DFT results

hydroxylated (101) face of α-cristobalite SiO2 with 4.9 OH nm⁻² present as single silanols, band of the antisymmetric Mo-Cl stretch of Cl bonded to Mo (the higher in wavenumber of 2 such; one mode per cell) at the reacting site after the step O-MoCl4* + SiH4 → O-MoHCl3* + SiH3Cl (earlier: MoCl5 binds at O-H and loses Cl as HCl), 1.6 nm² per periodic cell
functional: rev-vdW-DF2
remark: not checked against measurements; the product may have lower forms; less sure, as it couples to atoms that were held
IR intensity per cell with the field normal to the surface: 0.0 km/mol